Calculated properties

| crystal | case | functional | remark | result |
|---|---|---|---|---|
| O-site C near the a-SiO2/a-InGaZnO4 interface | in the amorphous SiO2, 1.2 Å away from interface 1 | HISS | one site in one model; one charge is only metastable; includes a wider rearrangement of the stack; the same calculation in HSE06 missed its lab check | (+2/+1) charge transition level above the a-InGaZnO4 VBM 4.80 eV; (+2/-1) charge transition level above the a-InGaZnO4 VBM 3.56 eV |
| Ga-site Al near the a-Al2O3/a-InGaZnO4 interface | site in the amorphous InGaZnO4 film, 1.1 Å off interface 1, CN = 4 (O) | TASK | one site in one model; one charge is only metastable; the glass itself may hold the carrier; the same calculation in HSE06 missed its lab check | (+1/0) charge transition level above the a-InGaZnO4 VBM -0.10 eV |
| Ga vacancy (V_Ga) near the interface of an a-HfO2 film on a-InGaZnO4 | in the amorphous InGaZnO4, 1.0 Å away from interface 1 | TASK | one site in one model; the glass itself may hold the carrier; includes a wider rearrangement of the stack; an unsure charge correction; a broken-symmetry spin state; the same calculation in HSE06 missed its lab check | (+4/0) charge transition level above the a-InGaZnO4 VBM 0.28 eV |